{"formula": "MgTiGa2", "sg": "P4/mmm", "case": "+1.6% uniaxial strain along [001], other dimensions held", "xc": "MS2", "D(E) averaged from about 0.2 eV below to about 0.2 eV above E_F [states/eV per atom]": 0.368, "mean Fermi speed [10⁵ m/s]": 5.443, "strain-induced change in total energy [meV atom⁻¹]": 1.864, "uniaxial stress σ (positive in tension) [GPa]": 2.761}
{"formula": "Cu1 Hf1 Mo1 Zr1", "sg": "F-43m", "case": "fixed HfZrMoIr cell", "xc": "r²SCAN", "D(E) averaged from about 0.2 eV below to about 0.2 eV above E_F [states/eV per atom]": 0.673, "mean Fermi speed [10⁵ m/s]": 4.323, "isotropically averaged Drude plasma energy [eV]": 4.686, "direction-averaged ρλ [10⁻¹⁶ Ω m²]": 10.73}
{"formula": "D022 TaAl3", "sg": "I4/mmm", "case": "+2% biaxial strain in the (001) plane", "xc": "HISS+SOC", "D(E) averaged from about 0.2 eV below to about 0.2 eV above E_F [states/eV per atom]": 0.102, "strain-induced change in total energy [meV atom⁻¹]": 13.40, "mean biaxial stress (tension positive) [GPa]": 6.617}
{"formula": "Ni3 Sn1", "sg": "P6_3/mmc", "xc": "optB88-vdW", "D(E) averaged from about 0.2 eV below to about 0.2 eV above E_F [states/eV per atom]": 0.612}
{"formula": "Ir1 Ti1", "sg": "Cmcm", "case": "fixed VIr cell", "xc": "r²SCAN", "D(E) averaged from about 0.2 eV below to about 0.2 eV above E_F [states/eV per atom]": 0.725}
{"formula": "VPt3", "sg": "Pm-3m", "case": "+1.5% uniaxial strain along [001]", "xc": "r²SCAN", "D(E) averaged from about 0.2 eV below to about 0.2 eV above E_F [states/eV per atom]": 0.937, "spin polarisation of the electronic states near the Fermi level [%]": 60.78, "max. atomic spin moment m_s [Bohr magnetons]": 1.739, "strain-induced change in total energy [meV atom⁻¹]": 2.433, "uniaxial stress σ (positive in tension) [GPa]": 3.532, "experiment": "unstrained VPt3 (phase not stated): ordered moment = 1 μB (for V, 1.7 K, atomically ordered)"}
{"formula": "Al2 Mo1 W1", "sg": "Fm-3m", "xc": "GGA-PBEsol", "D(E) averaged from about 0.2 eV below to about 0.2 eV above E_F [states/eV per atom]": 1.209, "mean Fermi speed [10⁵ m/s]": 4.472}
{"formula": "Cu2 Ga1 Mg1", "sg": "P4/mmm", "case": "+1.2% shear, axes [100] and [001]", "xc": "HSE", "D(E) averaged from about 0.2 eV below to about 0.2 eV above E_F [states/eV per atom]": 0.233, "mean Fermi speed [10⁵ m/s]": 11.81, "strain-induced change in total energy [meV atom⁻¹]": 0.308, "shearing stress (τ) [GPa]": 0.679}
{"formula": "Nb3 Pd1", "sg": "P4/mmm", "xc": "GGA-PBEsol", "remark": "doubtful", "D(E) averaged from about 0.2 eV below to about 0.2 eV above E_F [states/eV per atom]": 1.036}
{"formula": "Nb1 Pt1", "sg": "Pmma", "xc": "SG4", "D(E) averaged from about 0.2 eV below to about 0.2 eV above E_F [states/eV per atom]": 0.831, "mean Fermi speed [10⁵ m/s]": 4.123}
{"formula": "Ta3 Ti1", "sg": "Immm", "case": "at 8 GPa", "xc": "GGA-PBEsol", "D(E) averaged from about 0.2 eV below to about 0.2 eV above E_F [states/eV per atom]": 1.554, "mean Fermi speed [10⁵ m/s]": 3.598}
{"formula": "Mo2 V1", "sg": "Cmcm", "xc": "MS-PBEl", "D(E) averaged from about 0.2 eV below to about 0.2 eV above E_F [states/eV per atom]": 0.549}
{"formula": "HfFeIrIn", "sg": "F-43m", "xc": "GGA-PBEsol", "D(E) averaged from about 0.2 eV below to about 0.2 eV above E_F [states/eV per atom]": 0.256, "mean Fermi speed [10⁵ m/s]": 2.460, "Voigt–Reuss–Hill shear modulus [GPa]": 98.48, "VRH-averaged elastic modulus E [GPa]": 254.4, "C11 [GPa]": 306.9, "C12 [GPa]": 152.2}
{"formula": "L12 NbRu3", "case": "+2% uniaxial strain parallel to [001]", "xc": "r²SCAN", "D(E) averaged from about 0.2 eV below to about 0.2 eV above E_F [states/eV per atom]": 1.055, "mean Fermi speed [10⁵ m/s]": 5.027, "strain-induced change in total energy [meV atom⁻¹]": 3.982, "uniaxial stress σ (positive in tension) [GPa]": 4.681}
{"formula": "Mo2 Ni1 Ru3", "sg": "P-6m2", "case": "+6.75% shear, axes [11-20] and [1-100]", "xc": "GAM", "D(E) averaged from about 0.2 eV below to about 0.2 eV above E_F [states/eV per atom]": 1.240, "spin polarisation of the electronic states near the Fermi level [%]": -19.33, "max. atomic spin moment m_s [Bohr magnetons]": 0.573}
{"formula": "Heusler Fe2GaV", "case": "under biaxial strain of -2.25% in the (001) plane", "xc": "GGA-PBEsol", "D(E) averaged from about 0.2 eV below to about 0.2 eV above E_F [states/eV per atom]": 0.217, "mean Fermi speed [10⁵ m/s]": 2.019, "strain-induced change in total energy [meV atom⁻¹]": 16.14, "mean biaxial stress (tension positive) [GPa]": -10.29}
{"formula": "MgAu2Al", "sg": "P4/mmm", "xc": "GGA-PBEsol", "D(E) averaged from about 0.2 eV below to about 0.2 eV above E_F [states/eV per atom]": 0.259, "mean Fermi speed [10⁵ m/s]": 12.25, "Voigt–Reuss–Hill shear modulus [GPa]": 31.88, "VRH-averaged elastic modulus E [GPa]": 87.61, "C11 [GPa]": 182.0, "C12 [GPa]": 63.77}
{"formula": "SrCa2Zn", "sg": "P4/mmm", "xc": "r²SCAN", "D(E) averaged from about 0.2 eV below to about 0.2 eV above E_F [states/eV per atom]": 0.936, "mean Fermi speed [10⁵ m/s]": 3.846, "isotropically averaged Drude plasma energy [eV]": 3.906, "free-carrier plasma energy in the ab plane [eV]": 3.846, "bare c-axis plasma frequency ω_p,c [eV]": 4.022, "direction-averaged ρλ [10⁻¹⁶ Ω m²]": 17.87}
{"formula": "Al1 Ca2 O4", "sg": "I4/mmm", "xc": "r²SCAN", "D(E) averaged from about 0.2 eV below to about 0.2 eV above E_F [states/eV per atom]": 0.898}
{"formula": "Al5 Nb1 Ni4", "sg": "P4/mmm", "xc": "HSE", "D(E) averaged from about 0.2 eV below to about 0.2 eV above E_F [states/eV per atom]": 0.264, "Voigt–Reuss–Hill shear modulus [GPa]": 80.59, "VRH-averaged elastic modulus E [GPa]": 208.6, "C11 [GPa]": 242.7, "C12 [GPa]": 126.8, "C13 [GPa]": 140.7}
{"formula": "4H-gold", "sg": "P6_3/mmc", "xc": "r²SCAN", "D(E) averaged from about 0.2 eV below to about 0.2 eV above E_F [states/eV per atom]": 0.276, "mean Fermi speed [10⁵ m/s]": 13.96}
{"formula": "C1 Mo2 N2 Nb2", "sg": "Imm2", "xc": "r²SCAN", "D(E) averaged from about 0.2 eV below to about 0.2 eV above E_F [states/eV per atom]": 0.424}
{"formula": "PbGe3Si", "sg": "Imm2", "xc": "GGA-PBEsol", "D(E) averaged from about 0.2 eV below to about 0.2 eV above E_F [states/eV per atom]": 0.112, "Voigt–Reuss–Hill shear modulus [GPa]": 29.89, "VRH-averaged elastic modulus E [GPa]": 76.44, "Poisson's ratio (Voigt–Reuss–Hill average)": 0.279, "longitudinal wave velocity of the polycrystalline aggregate [km s⁻¹]": 4.050, "transverse wave speed c_T in a polycrystalline solid [km s⁻¹]": 2.244}
{"formula": "N1 Ta1 V2", "sg": "C2/m", "xc": "WC", "D(E) averaged from about 0.2 eV below to about 0.2 eV above E_F [states/eV per atom]": 0.606, "mean Fermi speed [10⁵ m/s]": 3.089}
{"formula": "V3 W5", "sg": "Im-3m", "xc": "HSE", "D(E) averaged from about 0.2 eV below to about 0.2 eV above E_F [states/eV per atom]": 0.536}
{"formula": "Ca1 Pd2 Ti1", "sg": "P4/mmm", "xc": "GGA-PBEsol", "D(E) averaged from about 0.2 eV below to about 0.2 eV above E_F [states/eV per atom]": 0.757, "isotropically averaged Drude plasma energy [eV]": 4.121, "free-carrier plasma energy in the ab plane [eV]": 4.594, "bare c-axis plasma frequency ω_p,c [eV]": 2.957, "direction-averaged ρλ [10⁻¹⁶ Ω m²]": 12.29, "bulk resistivity × MFP, basal plane [10⁻¹⁶ Ω m²]": 10.65}
{"formula": "Mo1 P5 Ta2 Ti2", "sg": "P-6m2", "xc": "r²SCAN", "D(E) averaged from about 0.2 eV below to about 0.2 eV above E_F [states/eV per atom]": 0.421, "spin polarisation of the electronic states near the Fermi level [%]": -42.56, "max. atomic spin moment m_s [Bohr magnetons]": 0.488}
{"formula": "Ti2PdSb3", "sg": "P-4m2", "case": "on the lattice of Hf2PdSb3", "xc": "r²SCAN", "D(E) averaged from about 0.2 eV below to about 0.2 eV above E_F [states/eV per atom]": 0.655}
{"formula": "Mo2 Nb1 Ta1", "sg": "F-43m", "xc": "r²SCAN", "D(E) averaged from about 0.2 eV below to about 0.2 eV above E_F [states/eV per atom]": 0.704, "mean Fermi speed [10⁵ m/s]": 6.738, "isotropically averaged Drude plasma energy [eV]": 8.025, "direction-averaged ρλ [10⁻¹⁶ Ω m²]": 6.672, "energy relative to the P4/mmm phase [meV atom⁻¹]": 79.34}
{"formula": "Cu2Au2Ag", "sg": "C2/c", "case": "+1.5% biaxial strain in the (001) plane, other dimensions held", "xc": "r²SCAN", "D(E) averaged from about 0.2 eV below to about 0.2 eV above E_F [states/eV per atom]": 0.270, "strain-induced change in total energy [meV atom⁻¹]": 6.359, "mean biaxial stress (tension positive) [GPa]": 4.229}
{"formula": "Rh2 Ta1 Zn1", "sg": "I4/mmm", "xc": "r²SCAN", "D(E) averaged from about 0.2 eV below to about 0.2 eV above E_F [states/eV per atom]": 0.292, "mean Fermi speed [10⁵ m/s]": 6.725}
{"formula": "Ni3 Zn1", "sg": "Pm-3m", "xc": "r²SCAN", "D(E) averaged from about 0.2 eV below to about 0.2 eV above E_F [states/eV per atom]": 0.669, "mean Fermi speed [10⁵ m/s]": 3.443, "spin polarisation of the electronic states near the Fermi level [%]": -59.53, "max. atomic spin moment m_s [Bohr magnetons]": 0.524}